DFT results

Q: What does RPA@PBEsol give for Co3Si [Pm-3m] (remark: doubtful: it includes the strain energy of another functional's geometry)?
A: The formation energy per atom is -0.16 eV atom⁻¹.

Task: estimate the r2SCAN+D3(BJ)-ATM result for Fr3HBrCl [C2/m].
Answer: electron band mass 0.44 mₑ

Task: estimate the HSE06 result for Sn3CdSSe3 [R3m] (remark: doubtful: the cells may differ in a second way, such as a distortion that only some of them made, so their differences needn't come from the stated change).
Answer: volume 25.5 Å3/atom

Task: estimate the r2SCAN+D3(BJ) result for ZrTaSi [I4/mmm].
Answer: volume 17.9 Å3/atom

Q: What does r²SCAN give for RbNa2CuO2 [I4/mmm] (on the lattice of CsNa2CuO2)?
A: The lowest optical phonon frequency at Γ (imaginary shown as negative) is -27.52 cm-1, the ε_∞ (isotropic average) is 3.275, the direction-averaged n(0) is 1.810 and the birefringence Δn (n_e − n_o) is 0.018.

Task: estimate the PET-OMAD-S (machine-learned potential) result for MgCdZn2S4 [P-42m] (+2% biaxial strain in the (001) plane).
Answer: strain energy per atom 3.452 meV per atom and direction-averaged in-plane stress σ_ip (positive for tension) 1.280 GPa

Task: estimate the GGA-PBEsol result for CuIn [P63/mmc] (remark: without LO-TO splitting).
Answer: highest Γ-point phonon frequency 244 cm-1

Task: estimate the r2SCAN+D3(BJ) result for ZrTiSe2Te2 [P3m1] (+1% uniaxial strain along [11-20], other dimensions held).
Answer: density of states N(E) averaged over approximately E_F ± 0.2 eV 0.273 states/eV per atom, strain energy per atom 0.713 meV per atom and uniaxial tensile stress (negative in compression) 0.920 GPa